Computed values

* GaN, gallium-site magnesium complexed with nitrogen-site fluorine, charge 0, spin 1/2, about C1 symmetry, nucleus: Ga with 4 N at 1.94 to 1.95 Å, 3.15 Å from the atom with the most spin: HSE06 (remark: this charge is never the stable one; the isotropic part lacks core polarization) principal ⁶⁹Ga hyperfine value (smallest in size) 66.4 MHz, principal ⁶⁹Ga hyperfine value (middle in size) 67.0 MHz, principal ⁶⁹Ga hyperfine value (largest in size) 76.2 MHz
* beta-Ga$_2$O$_3$, gallium-site lithium complexed with oxygen-site chlorine, charge +1, spin 1, on the Ga site with 4 O at a mean 1.84 Å and the O site with 3 Ga at a mean 1.91 Å, about Cs symmetry, nucleus: Ga with 4 O at 1.82 to 1.89 Å, 1.89 Å from the atom with the most spin, mean of 2 alike: HSE06 (remark: the isotropic part lacks core polarization) principal ⁶⁹Ga hyperfine value (smallest in size) -35.1 MHz, principal ⁶⁹Ga hyperfine value (middle in size) -36.7 MHz, principal ⁶⁹Ga hyperfine value (largest in size) -37.3 MHz